Simulation summary

Q: What does LDA give for orthorhombic RbO2Cl in Cmcm?
A: The computed energy band gap is 2.09 eV.

Task: estimate the r²SCAN result for half-Heusler ZrCoAs ((001) plane strained biaxially by -1.2%).
Answer: E(ε) − E(0) 5.126 meV/atom and mean in-plane stress (negative in compression) -4.183 GPa

Task: estimate the PBEsol+D3(BJ) result for anatase-type SnO2 in I41/amd (remark: doubtful: it includes the strain energy of another functional's geometry).
Answer: relative energy vs. the Cc polymorph -444.7 meV/atom

Task: estimate the GGA-PBEsol result for tetragonal MgSc2SiO6 in I4/m.
Answer: E_f -3.05 eV/atom

Q: What does DD-RSH-CAM give for trigonal BaMg2As2 in P-3m1 (at the lattice parameters of BaMg2P2)?
A: The computed energy band gap is 1.65 eV.

Task: estimate the GGA-PBEsol result for Ga2Al3P5 in Cm.
Answer: static ε_r 11.3

Q: What does GGA-PBEsol give for tetragonal Al3NAs2 in I-4m2 (at a pressure of 8 GPa)?
A: The average volume per atom is 16.4 A^3/atom.

Q: What does PBE0 give for monoclinic BaZrSi2O7 in C2?
A: The computed minimum direct band gap is 7.051 eV.

Task: estimate the G0W0+BSE result for trigonal lanthanum yttrium oxide in P-3m1 (at a pressure of 2.5 GPa).
Answer: 589 nm refractive index with excitonic contributions included 2.159

Task: estimate the OFR2 result for trigonal Pb7Ge4Si in P3m1 (remark: doubtful: it includes the strain energy of another functional's geometry).
Answer: E_f 0.32 eV/atom

Q: What does GGA-PBEsol give for rhombohedral InGa2 in R-3m?
A: The basal-plane ρλ is 11.29 10⁻¹⁶ Ω m² and the ρλ along the c-axis is 8.116 10⁻¹⁶ Ω m².

Task: estimate the r²SCAN result for tetragonal Zr4TiZn in P4/mmm.
Answer: average volume per atom 20.7 A^3/atom